Calculated properties

1. C6H5N3OS in P2_1, at 6 GPa: r2SCAN+D3(BJ) theoretical band gap 2.48 eV
2. Sr3RhC3P2N in Pm: HSE06 hybrid DFT theoretical band gap 0.54 eV
3. Pb2Cd2S3Se in Pmm2: MACE-MPA-0 (machine-learned potential) energy of formation -0.47 eV per atom
4. spinel ZnGa2O4 in Fd-3m, [001] axis strained uniaxially by -0.8%: GLLB-SC (remark: doubtful) hole mass (harmonic mean over directions) 1.606 m_e